Calculated properties

compound  symmetry  system  method  result
KLaTi2O6  Fm-3m  on the lattice of KLaHf2O6  HSEsol  calculated band gap 2.8 eV
PtCu  P3m1, no. 156  +0.75% biaxial strain in the (0001) plane  r2SCAN  density of states within about 0.2 eV of the Fermi level 0.515 states/eV per atom; energy relative to the unstrained cell 1.811 meV/atom; mean in-plane stress, positive in tension 2.817 GPa
lead(II) oxide (PbO)  -  two-dimensional structure  HSE06  calculated band gap 3.5 eV
InGaN2  Cm  -0.5% uniaxial strain along [001]  PBEsol  energy relative to the unstrained cell 0.204 meV/atom; uniaxial stress, positive in tension -0.897 GPa